Computed values

[rev-vdW-DF2] orthorhombic Sb₂Se₃, Cl dopant on a Se site (3-fold site), site fraction 1/24: substitution energy E_sub = -0.4 eV
[r²SCAN] PbAgNa₂Cl₆ in R3, Ca dopant on a Na site (site 1 of 2), site fraction 1/8: substitution energy E_sub = -3.7 eV
[LDA] Ru₄SrSb₁₂ in Im3̄, Ge dopant on a Sb site, site fraction 1/24 (remark: doubtful: it includes the strain energy of another functional's geometry): substitution energy E_sub = 0.7 eV
[HSE06] ThSi2-type YSi2 in I41/amd, Sc substituting for Y, 1 in 10 (remark: doubtful: it includes the strain energy of another functional's geometry): substitution energy E_sub = 0.6 eV
[HSE06] Ca5SbP2 in Fmmm, C substituting for P, 1 in 8: substitution energy E_sub = 4.5 eV
[r²SCAN+rVV10] Bi2Te3-type In₂Te₃, Y dopant on an In site, site fraction 1/14 (remark: doubtful: the cells may differ in a second way, such as a distortion that only some of them made, so their differences needn't come from the stated change): substitution energy E_sub = -3.0 eV
[LDA] TiNbCSn in P6̄m2, Pb dopant on a Sn site (next to 6 Nb and 6 Sn), site fraction 1/8 (remark: doubtful: it includes the strain energy of another functional's geometry): substitution energy E_sub = 0.7 eV
[PBEsol] WV₄Ti in F4̄3m, Hf dopant on a vanadium site, site fraction 1/16: substitution energy E_sub = 1.3 eV
[PBEsol] V₂NbTa₃C₆ in P4mm, Zr dopant on a vanadium site (site 1 of 2), site fraction 1/8: substitution energy E_sub = -1.0 eV
[HSE06] hexagonal ZrO in P-62m, Mg substituting for Zr (6-fold site), 1 in 18 (remark: doubtful: it includes the strain energy of another functional's geometry): substitution energy E_sub = 1.8 eV
[r²SCAN+D3(BJ)-ATM] Ag₂Na₄PSb in Amm2, Ge dopant on a Sb site, site fraction 1/4: substitution energy E_sub = 1.7 eV
[HSE06] Nb₅Ta₂ in C2/m, Sn dopant on a Nb site (next to 9 Nb and 5 Ta), site fraction 1/20 (remark: doubtful): substitution energy E_sub = -0.8 eV
[PBEsol] PtAg4 in R-3m, Au substituting for Ag (next to 12 Ag), 1 in 28: substitution energy E_sub = -0.2 eV
[PBEsol] Ag₅Pt₃ in R3̄m, Cu dopant on an Ag site (site 1 of 3), site fraction 1/20: substitution energy E_sub = 0.0 eV
[HSE06] Ti₈N₃O in C2/m, C dopant on a N site (site 1 of 2), site fraction 1/9: substitution energy E_sub = 2.0 eV
[r²SCAN] La2ScAlO6 in P21/c, Ca substituting for Sc, 1 in 4: substitution energy E_sub = 5.1 eV